DFT results

| Formula | Functional | Interfacial energy σ [J/m^2] |
|---|---|---|
| O-terminated diamond(001)/ScSe interface | r²SCAN | -5.04 |
| Si(110)/NiSi<sub>2</sub> interface, with interfacial Li | r²SCAN | 0.53 |